With r2SCAN, we obtain for the Mn-Ni-Al compound Mn₂Ni₅Al (P4/mmm, tetragonal) a shear modulus of 84 GPa and a Young's modulus of 217 GPa.